First-principles data

HSE06 predicts that the (10-10) facet of Ti5Si [R32] (4.3 Å film) has a calculated E_g of 0.00 eV.
PBEsol+DMFT predicts that the (100) facet of CrAu8 [I4/mmm] (8.6 Å film) has a calculated E_g of 0.00 eV.
HSEsol predicts that a (10-10) film of Fe3Ga (about 13 Å thick) has a calculated E_g of 0.00 eV.
HSE06 predicts that the (100) facet of TaNb10 [C2/m] (16.2 Å film) has a calculated E_g of 0.00 eV.
HSE06 predicts that Ga6AsP4Sb [P1] has a calculated E_g of 1.15 eV.
sX-LDA predicts that ordered Mg0.4Cd0.4Zn0.2S0.6Se0.4 [Cm] has a calculated E_g of 2.19 eV.
HSE06 predicts that the (10-10) surface of Ta4Nb5 [P-3m1] (12.0 Å film) has a calculated E_g of 0.00 eV.
MGGAC gives Hf2Zr4PtAu3Ni2Al6 [Cm] a calculated E_g of 0.00 eV.
PBEsol gives the (11-20) facet of BaAlSnH [P3m1] (6.9 Å film) a calculated E_g of 0.00 eV.
HSE06 predicts that the (100) facet of CaRhBi2 [P4/nmm] (6.8 Å film) has a calculated E_g of 0.00 eV.
AM05 gives the (10-10) facet of PdNiSn2 [P-3m1] (3.5 Å film) a calculated E_g of 0.00 eV.
r²SCAN+rVV10 predicts that the (100) surface of alpha-cristobalite GeO2 [P41212] (7.5 Å film) has a calculated E_g of 3.24 eV. Measurements on bulk GeO2 (amorphous) find an optical gap of 5.6 eV (absorption edge, fused glass).
HSE06 gives ordered Zn0.625Cd0.375S0.25Se0.5Te0.25 [Cm] a calculated E_g of 1.39 eV.
PBEsol predicts that the (11-20) facet of Zr3C [R-3m] (8.1 Å film) has a calculated E_g of 0.00 eV.
LDA gives MgInAl [P4/nmm] a calculated E_g of 0.00 eV.
sX-LDA gives the (100) facet of ordered AlP0.2As0.2Sb0.6 [Imm2] (8.4 Å film) a calculated E_g of 0.98 eV.
OFR2 predicts that ordered Al0.75In0.25P0.25As0.25Sb0.5 [Amm2] has a calculated E_g of 0.54 eV.
HSE12s predicts that the (010) facet of ZnGaNO [Pmc21] (11.2 Å film) has a calculated E_g of 2.53 eV.
r²SCAN+rVV10+SOC gives the (11-20) facet of ZrAgAl [P-6m2] (4.5 Å film) a calculated E_g of 0.00 eV.
HSE06+D3(BJ) predicts that a sheet of Hf2VS4Se2 [C2/m] (2 layers) (remark: doubtful) has a calculated E_g of 0.53 eV.
r2SCAN gives the (11-20) facet of ordered InP0.25As0.25Sb0.5 [P3m1] (4.4 Å film) a calculated E_g of 1.86 eV.
HSE06 gives MgY2CoO6 [R-3] (remark: doubtful) a calculated E_g of 2.63 eV.
HSE06 predicts that ordered Cu2CdSiTe1.5Se2.5 [Cm] has a calculated E_g of 0.00 eV.
HSE06 predicts that the (001) surface of TaV2Si6 [C222] (6.4 Å film) has a calculated E_g of 0.00 eV.